Simulation summary

Crystal, Case, Theory, Remark, Quadrupole coupling C_Q of ¹⁷O [MHz]
low-density amorphous InGaZnO₄ (4.75 g/cm³), "O atom (bonded to 2 Ga and 1 Zn at 1.82 to 2.01 Å) (the higher in coupling of 2 such), pristine, quenched model 2", r²SCAN with semicore states, such values missed their lab check; a learned potential made the glass, 5.87